Formula & Space group & System & Functional & Remark & Result \\
\hline
silver bismuth tin selenide (Ag₃Bi₃SnSe₈) & R-3m, rhombohedral & holes in the valence band & HSE06+SOC & - & thermopower S with 1e+18 carriers/cm³ at 600 K 335 μV K⁻¹; thermopower S with 1e+19 carriers/cm³ at 600 K 414 μV K⁻¹; thermopower S with 1e+20 carriers/cm³ at 600 K 236 μV K⁻¹; thermopower S with 1e+21 carriers/cm³ at 600 K 106 μV K⁻¹ \\
intermetallic AgAl₂ & P-3m1, trigonal & - & r²SCAN & - & ħω_p 8.1 eV; rms electron speed at EF 1.28 ×10⁶ m/s; density of states at the Fermi level for both spins 0.25 per eV per atom; λ 0.31; transport e-ph coupling strength (λtr) 0.29; λtr-weighted median phonon energy 23 meV \\
HT-TiPtGe & - & - & r2SCAN+SOC & The undoped crystal's own electrons and holes change the coefficient by 10 μV/K or more up to 10²⁰ per cm³ at 300 K, up to 10²¹ at 600 K and up to 10²¹ at 900 K, and the second set's often at heavier doping and lower temperature too. Those values hang on the overlap, and on giving electrons and holes the same relaxation time. HSE06 gives these bands no gap & intrinsic conductivity per unit relaxation time (σ/τ) at T = 300 K 12 ×10¹⁸ per Ω m s; intrinsic conductivity per unit relaxation time (σ/τ) at T = 600 K 20 ×10¹⁸ per Ω m s; intrinsic conductivity per unit relaxation time (σ/τ) at T = 900 K 27 ×10¹⁸ per Ω m s \\
YBi₂O₄Br & P4/mmm, tetragonal & - & r²SCAN & - & maximum polar-mode LO frequency ωLO 542 cm⁻¹ \\
ordered ZrSe₁.₅S₀.₅ & Pmn2₁, orthorhombic & - & r2SCAN and r2SCAN+rVV10 & signs depend on the cell's orientation & r42 3.69 pm/V; r33 -3.33 pm/V; r51 3.27 pm/V; r23 -0.07 pm/V; r13 -0.02 pm/V \\
vacancy-ordered double perovskite Cs₂SnCl₆ & Fm-3m, cubic & n-type conduction & r2SCAN+SOC & - & thermopower S with 1e+18 carriers/cm³ at 300 K -419 μV K⁻¹; thermopower S with 1e+19 carriers/cm³ at 300 K -227 μV K⁻¹; thermopower S with 1e+20 carriers/cm³ at 300 K -77 μV K⁻¹; thermopower S with 1e+21 carriers/cm³ at 300 K -18 μV K⁻¹ \\
Sn₂O(CN₂) & Pccn, orthorhombic & n-type conduction & r2SCAN+SOC & - & maximum PF/τ at 300 K with a Seebeck coefficient of at least 100 μV/K in magnitude 6.0 ×10¹⁰ W/(m K² s) \\
Ca₄BiNTe & Cmcm, orthorhombic & - & r2SCAN+SOC & The undoped crystal's own electrons and holes change the coefficient by 10 μV/K or more up to 10¹⁸ per cm³ at 900 K, and the second set's often at heavier doping and lower temperature too. Those values hang on the gap, and on giving electrons and holes the same relaxation time. r2SCAN usually makes a gap too narrow. HSE06 gives these bands a gap of 0.87 eV & intrinsic carrier concentration at 300 K 4.4e+13 per cm³; intrinsic carrier concentration at 600 K 4.7e+16 per cm³; intrinsic carrier concentration at 900 K 6.9e+17 per cm³ \\
lithium thallium oxide (LiTlO₂) & I4₁/amd, tetragonal & - & r²SCAN & - & Frohlich constant for electrons 1.68; electron polaron binding energy Ep 76 meV; electron polaron effective mass 0.45 mₑ; hole–LO-phonon Fröhlich coupling αh 3.33; polaron binding energy for holes 157 meV; average LO phonon energy 44 meV \\
rhodium arsenide (RhAs₂) & P2₁/c, monoclinic & - & r²SCAN & - & rms vibrational amplitude of rhodium along a single axis at T = 0 K 0.031 angstrom; rms vibrational amplitude of arsenic along a single axis at T = 0 K 0.036 angstrom \\
barium lanthanum manganese nitride (BaLaMnN₄) & P2₁/m, monoclinic & - & r²SCAN & without LO-TO splitting & highest-frequency Γ mode without LO–TO splitting 901 cm⁻¹ \\
ordered Mg₀.₂Cd₀.₈O & I4/m, tetragonal & - & HSE06+SOC & - & undoped Seebeck coefficient α at 900 K (scattering rate ∝ DOS) -679 μV K⁻¹ \\
CrW₂Se₂S₄ & R3m, rhombohedral & - & PBEsol+U & signs depend on the cell's orientation & d31 coefficient 0.0 pC/N; d32 coefficient 0.0 pC/N; d33 coefficient 0.7 pC/N; d35 coefficient -0.3 pC/N \\
barium lanthanum manganese sulfide (BaLa₂MnS₅) & I4/mcm, tetragonal & - & HSE06 & - & optical dielectric constant 6.08; refractive index 2.47; birefringence δ 0.008; sub-bandgap reflectance 0.179; electronic polarizability volume 33.4 Å³ per formula unit \\
BaRu4Sb12 & Im-3 & - & r²SCAN & - & average linear thermal expansivity at T = 300 K 9.1 10⁻⁶/K; mean coefficient of linear thermal expansion from 300 to 1000 K 9.6 10⁻⁶/K; coefficient of thermal expansion at 300 K in the full quasiharmonic approximation 9.6 10⁻⁶/K; thermal expansivity due to electrons 0.2 10⁻⁶/K; average Gruneisen parameter at 300 K 1.61; thermal pressure slope αV·KT at 300 K 2.7 MPa/K \\
sodium calcium aluminum phosphide (Na₃Ca₃AlP₄) & P6₃mc, hexagonal & - & r²SCAN & - & optical dielectric constant 6.35; ε_ionic 7.34; refractive index 2.52; birefringence δ 0.093; sub-bandgap reflectance 0.186; electronic polarizability volume 39.0 Å³ per formula unit \\
nickel indium gallium fluoride (NiInGaF₆) & P312, trigonal & - & r2SCAN+U and HSE06 & - & optical dielectric constant 2.49; ε_ionic 9.23; refractive index 1.58; birefringence δ 0.001; sub-bandgap reflectance 0.050; electronic polarizability volume 11.2 Å³ per formula unit \\
NdSb & Fm-3m & electrons & HSE06 & - & thermopower S with 1e+18 carriers/cm³ at 900 K -9 μV K⁻¹; thermopower S with 1e+19 carriers/cm³ at 900 K -9 μV K⁻¹; thermopower S with 1e+20 carriers/cm³ at 900 K -12 μV K⁻¹; thermopower S with 1e+21 carriers/cm³ at 900 K -26 μV K⁻¹ \\
potassium copper vanadium selenide (K₂CuVSe₄) & Fddd, orthorhombic & n-type conduction & r2SCAN+SOC & The undoped crystal's own electrons and holes change the coefficient by 10 μV/K or more up to 10¹⁹ per cm³ at 900 K, and the second set's often at heavier doping and lower temperature too. Those values hang on the gap, and on giving electrons and holes the same relaxation time. r2SCAN usually makes a gap too narrow. HSE06 gives these bands a gap of 1.89 eV & thermopower S with 1e+18 carriers/cm³ at 900 K -254 μV K⁻¹; thermopower S with 1e+19 carriers/cm³ at 900 K -566 μV K⁻¹; thermopower S with 1e+20 carriers/cm³ at 900 K -380 μV K⁻¹; thermopower S with 1e+21 carriers/cm³ at 900 K -186 μV K⁻¹ \\
intermetallic YNiIn & P-62m, hexagonal & - & r²SCAN & - & phonon cutoff energy 26 meV \\
hafnium vanadium oxide (HfVO₄) & C2/m, monoclinic & - & r2SCAN+U & - & average on-site force constant of Hf 410 N/m; average on-site force constant of V 427 N/m; average on-site force constant of O 233 N/m \\
magnesium titanium nitride (MgTiN₂) & Pnma, orthorhombic & - & r2SCAN+SOC & The undoped crystal's own electrons and holes change the coefficient by 10 μV/K or more up to 10¹⁸ per cm³ at 900 K, and the second set's often at heavier doping and lower temperature too. Those values hang on the gap, and on giving electrons and holes the same relaxation time. r2SCAN usually makes a gap too narrow. HSE06 gives these bands a gap of 1.65 eV & intrinsic carrier concentration at 600 K 6.1e+15 per cm³; intrinsic carrier concentration at 900 K 2.3e+17 per cm³ \\
aluminum niobium oxide (AlNbO₄) & P2/c, monoclinic & T/K = 600 & r²SCAN & - & a-axis κph within one 100 nm crystallite 4.6 W m⁻¹ K⁻¹; κL along b in a single 100 nm grain 3.0 W m⁻¹ K⁻¹; lattice thermal conductivity κL of an individual 100 nm crystallite along the c axis 5.2 W m⁻¹ K⁻¹ \\
calcium tin sulfide (CaSnS₂) & P2₁/m, monoclinic & - & r2SCAN+rVV10 & - & rms vibrational amplitude of calcium along a single axis at T = 298 K 0.098 angstrom; rms vibrational amplitude of tin along a single axis at T = 298 K 0.127 angstrom; rms vibrational amplitude of sulfur along a single axis at T = 298 K 0.098 angstrom \\
rubidium lead chromium oxide (Rb₂PbCr₂O₈) & R-3m, rhombohedral & - & r²SCAN & - & theoretical smallest direct gap including spin–orbit coupling (SOC) 2.73 eV \\
ordered Mg₀.₅Cd₀.₅GeP₂ & I-4, tetragonal & T/K = 600 & r²SCAN & - & lattice thermal conductivity (κl) along [100] 6.2 W m⁻¹ K⁻¹; lattice thermal conductivity κl in the b direction 6.2 W m⁻¹ K⁻¹; κ_lat (c axis) 5.8 W m⁻¹ K⁻¹ \\
ScCu2Si2 & I4/mmm & Sc 2p core level, reference: scandium, in space group 194 & r²SCAN & - & EB referred to the Fermi level 399.01 eV; core-level binding energy shift 0.71 eV; initial-state CLS 0.56 eV; BE shift due to core-hole screening 0.15 eV \\
perovskite SrHfS3 & Pnma & - & r²SCAN & - & maximum polar-mode LO frequency ωLO 385 cm⁻¹ \\
lanthanum bismuth indium oxide (La₂BiInO₇) & Imma, orthorhombic & T/K = 300 & r²SCAN & - & phonon frequency below which 50% of the heat is carried for a grain size of 100 nm 61 cm⁻¹; phonon frequency below which 90% of the heat is carried for a grain size of 100 nm 183 cm⁻¹ \\
nickel zinc silicide (Ni₂Zn₃Si) & Fd-3m, cubic & - & r²SCAN & - & average on-site force constant of Ni 162 N/m; average on-site force constant of Zn 83 N/m; average on-site force constant of Si 178 N/m \\
magnesium manganese selenide (Mg₃MnSe₄) & Pmn2₁, orthorhombic & - & r2SCAN+rVV10 & - & rms vibrational amplitude of magnesium along a single axis at T = 0 K 0.061 angstrom; rms vibrational amplitude of manganese along a single axis at T = 0 K 0.052 angstrom; rms vibrational amplitude of selenium along a single axis at T = 0 K 0.047 angstrom \\
CsCN₅ & P2₁/c, monoclinic & - & r²SCAN & - & average phonon frequency of the Cs atoms 56 cm⁻¹; average phonon frequency of the C atoms 937 cm⁻¹; average phonon frequency of the N atoms 687 cm⁻¹ \\